When HfTaCP [R3m] is calculated with r²SCAN, the rigidity modulus is 159 GPa and the modulus of elasticity in tension is 385 GPa. When BeGa2S4 [I-4] (carriers: holes) is calculated with HSE06 with spin-orbit coupling where it matters, averaged at 300 K, over all directions, the ⟨m_h*⟩ (HSE06) is 0.87 m₀. We ran r²SCAN on a (4 0 -1)-oriented Sn4Sb surface [C2/m] and found that its E_surf is 0.3 J/m2. We ran r²SCAN on Cr4SiB4 [Immm] and found that its volume is 9 Å³/atom.